When the etch step (*P)2(*PCl)GaCl → the surface without it + GaCl(g) (GaCl leaving; once the site has reacted with 1 Cl2) on bare GaP(110) (1.25 nm² cell) is calculated with r²SCAN+rVV10 (remark: not checked against measurements; it's only for a move to another site), the energy change of the surface reaction up to the adsorbed products, without desorption is 1.89 eV.
When the reaction Br* + H* → HBr(g) (recombinative desorption) at the two atoms of the upper terrace's last dimer (Si-Br and Si-H) on otherwise uncovered (2×1) Si(001) with SB steps in the rebonded configuration (4.73 nm² cell) is calculated with r²SCAN+rVV10 (remark: not checked against measurements; other bonds change too; the steps were kept buckled, though a level form with spins is lower in some methods), the ΔE to the non-interacting products (reaction energy) is 2.87 eV.
When the decomposition of adsorbed MoOCl to adsorbed MoO and adsorbed Cl on silicon-terminated Mo3Si(110) with 14.8 preadsorbed silicon atoms per square nanometer (1.35 nm² cell) is calculated with optB88-vdW//rev-vdW-DF2 (remark: this method puts whole depositions too far uphill; an adsorbed state may be short-lived; the surface itself rearranges; the layer rearranges into a higher form than its reference, and a lower one may exist; the layer has a lower arrangement that the search missed), the reaction energy for separately adsorbed reactants and products is -0.05 eV.
We ran PBE0-D3(BJ) on r²SCAN+rVV10 geometries on the reaction Si-O + HCl → Si-Cl + H-O of one molecule with one Si-O bond in amorphous SiOCN (hydrogen content 11 at.%, cell composition Si40O40N18C10H14) (at one 1.6 Å bond picked as typical, with the attacked Si bonded to 4 O, and the leaving O to 2 Si at an angle of 142° to the bond) (remark: the same calculation in r2SCAN+rVV10 missed its lab check on reaction energies; the glass is a bond-switching model; the attacked bond doesn't fully break) and found that its reaction energy relative to the gas-phase molecule and the pristine glass (negative = exothermic) is 1.54 eV.
We ran rev-vdW-DF2 on the reaction Al(CH3)* + H* → Al* + CH4* on Al/Cu-terminated θ-CuAl2(101) (remark: this method puts whole depositions too far uphill) and found that its reaction energy for separately adsorbed reactants and products is -0.06 eV.
We ran RPBE//rev-vdW-DF2 on the reaction CHCHCCHC* → CHCHCCH* + C* on Mo/Si-terminated tetragonal MoSi2(110) (remark: not checked against measurements) and found that its reaction energy for separately adsorbed reactants and products is 0.01 eV.
We ran rev-vdW-DF2 on the reaction AlH(MeCp)* → Al(MeCp)* + H* on Al-terminated D023-ZrAl3(110) (remark: this method puts whole depositions too far uphill) and found that its reaction energy for separately adsorbed reactants and products is 0.05 eV.
When the reaction In (adatom) + Si (top layer) → In (top layer) + Si (adatom) (an adatom's exchange into the top layer) on biaxially strained (+3.0%) clean Si(001)-(2×1) (2.51 nm² cell) is calculated with r²SCAN+rVV10 (remark: not checked against measurements; a bare dimer is flat rather than buckled in some state; on this stretched face a flat dimer may be lower), the reaction energy is 0.65 eV.
When the reaction H* + H* → H2(g) (recombinative desorption) at two bonded surface atoms (Ga-H and Bi-H) on otherwise clean GaAs(110) (1.35 nm² cell) is calculated with rev-vdW-DF2//r²SCAN+rVV10 (remark: not checked against measurements), the ΔE to the non-interacting products (reaction energy) is -0.60 eV, the pre-desorption reaction energy (to adsorbed products) is -0.64 eV and the desorption energy of the volatile product is 0.04 eV.
When the reaction F* + H* → HF(g) (recombinative desorption) at facing atoms of two dimer rows (Ge-F and Ge-H) on Ge(001)-(2×1):H surface, apart from the reacting sites (2.56 nm² cell) is calculated with r²SCAN+rVV10 (remark: not checked against measurements; a state with two lone dangling bonds may have a lower, spin-polarized form), the ΔE to the non-interacting products (reaction energy) is 2.08 eV, the pre-desorption reaction energy (to adsorbed products) is 1.81 eV and the desorption energy of the volatile product is 0.27 eV.
We ran RPBE//r²SCAN+rVV10 on the etch step (*O)SiF3 + *Si-F → *O-*Si + SiF4(g) (SiF4 leaving, with a neighbour's F; once the site has reacted with 2 HF) on amorphous SiO2 with 4.1 F per nm² (at the Si that starts bonded to F at 1.56, F at 1.57, F at 1.57 and O at 1.60 Å, whose 1.60 Å bond breaks, 1.45 nm² cell) (remark: not checked against measurements; one patch of a glass that a learned potential made; one site of one small amorphous model; the surface is metastable, as it has a lower form) and found that its reaction energy to the pre-desorption adsorbed state is 1.98 eV.
When the reaction Al(N(CH3)2)(dmap)* → Al(N(CH3)2)* + dmap* on Al-terminated Ni2Al3(10-11) (dmap: 1-dimethylamino-2-propoxide) is calculated with rev-vdW-DF2 (remark: this method puts whole depositions too far uphill), the reaction energy for separately adsorbed reactants and products is 0.19 eV.
When the reaction O-H* + (O)2InMe* → (O)3In* + CH4 (later ligand exchange; following O-H* + InMe3 → O-InMe2* + CH4 and then O-H* + O-InMe2* → (O)2InMe* + CH4; the grafted In is bonded to two O and one OH of the surface) on hydroxylated α-Al2O3(0001), with 15.3 bridging OH per nm² (1.37 nm² cell) is calculated with RPBE//r²SCAN+rVV10 (remark: not checked against measurements), the E(separated products) − E(initial state) is 1.16 eV, the energy of reaction to the adsorbed products, without desorption is 1.21 eV and the energy of desorption of the volatile reaction product is -0.05 eV.
We ran optB88-vdW//rev-vdW-DF2 on Si3H8(ad) → SiH3SiH2SiH2(ad) + H(ad) on Ni/Si-terminated NiSi(111) precovered with CH2CHCH2 at 1.7 × 10¹⁴ cm⁻² (1.16 nm² cell) (remark: not checked against measurements) and found that its reaction energy for separately adsorbed reactants and products is -1.21 eV.
When the reaction MoO2(CH3)I* + H* → MoO2I* + CH4* on Mo(111) is calculated with optB88-vdW//rev-vdW-DF2 (remark: this method puts whole depositions too far uphill; a pose with a barely broken bond is lower), the reaction energy for separately adsorbed reactants and products is -0.06 eV.
We ran optB88-vdW//rev-vdW-DF2 on the reaction Sc(Me-amd)3* → Sc(CH3NC(CH3)NCH2)(Me-amd)2* + H* on Sc/Si-terminated ScSi(010) (axes c < a < b) (Me-amd: N,N'-dimethylacetamidinate) (remark: this method puts whole depositions too far uphill) and found that its reaction energy for separately adsorbed reactants and products is -0.02 eV.
We ran optB88-vdW//rev-vdW-DF2 on AlHCl2(ads) → AlCl2(ads) + H(ads) on RuAl(110) with mixed Al/Ru termination (remark: this method puts whole depositions too far uphill) and found that its reaction energy for separately adsorbed reactants and products is 0.08 eV.
We ran r²SCAN+rVV10//rev-vdW-DF2 on SiHCl3(ads) → SiHCl2(ads) + Cl(ads) on Ti5Si3(0001) with mixed Si/Ti termination (remark: not checked against measurements; run without spin, with rev-vdW-DF2's change with spin added; the program warned about an electronic state) and found that its reaction energy for separately adsorbed reactants and products is -2.05 eV.
We ran r²SCAN+rVV10//rev-vdW-DF2 on CH2CCHC(ads) → CH2CCC(ads) + H(ads) on CoSi2(110) with mixed Co/Si termination (remark: not checked against measurements) and found that its reaction energy for separately adsorbed reactants and products is 0.39 eV.
We ran r²SCAN+rVV10//rev-vdW-DF2 on the reaction Ru(dmbd)(CO)3* + O* → Ru(dmbd)(CO)2* + CO2* on Ru(10-15) (dmbd: 2,3-dimethylbutadiene) (remark: this method puts whole depositions too far uphill; a bond is so stretched that an adsorbate may be little more than its pieces) and found that its reaction energy for separately adsorbed reactants and products is -0.21 eV.
We ran PBE0-D3(BJ) on r²SCAN+rVV10 geometries on the reaction Si-N + HCl → Si-Cl + H-N of one molecule with one Si-N bond in amorphous Hf2Si2O5N2 (at one 1.78 Å bond picked for a low product and as typical, with the attacked Si bonded to 3 O and 1 N, and the leaving N to 3 Si at angles of 116° and 120° to the bond) (remark: the same calculation in r2SCAN+rVV10 missed its lab check on reaction energies; a learned potential made the glass; the search is unsure in glasses with a metal; the molecule falls apart with no barrier) and found that its reaction energy relative to the gas-phase molecule and the pristine glass (negative = exothermic) is -1.29 eV.
We ran r²SCAN+rVV10 on the etch step *NbOF + *F → NbOF2(g) (the Nb is an adatom, and takes F from the terrace) on Nb(110) with 7.3 F per nm² on its terrace (1.23 nm² cell) (remark: not checked against measurements) and found that its energy change of the surface reaction up to the adsorbed products, without desorption is 0.37 eV.
We ran RPBE//r²SCAN+rVV10 on the etch step (*N)2(*NH)Si(OH) + HF(g) + NH3(g) → (*N)(*NH)SiF(OH) + *NH + NH3(g) (HF breaking the Si-N back bond (to *N), with NH3 as the proton's relay) on β-Si3N4(0001) surface with 6.0 OH groups and 6.0 NH groups per nm² (1.50 nm² cell) (remark: not checked against measurements; the surface is metastable, as it has a lower form) and found that its reaction energy ΔEr (free reactants → free products) is 0.69 eV, its ΔE_rxn (separated reactants → separated products, best site found) is 0.01 eV and its E(adsorbed products) − E(separated reactants) is 0.62 eV.
When the reaction AlH2(hfac)* → AlH2* + hfac* on Al/Cu-terminated η2-CuAl(001) (axes b < c < a) (hfac: hexafluoroacetylacetonate) is calculated with r²SCAN+rVV10//rev-vdW-DF2 (remark: this method puts whole depositions too far uphill), the reaction energy for separately adsorbed reactants and products is 0.94 eV.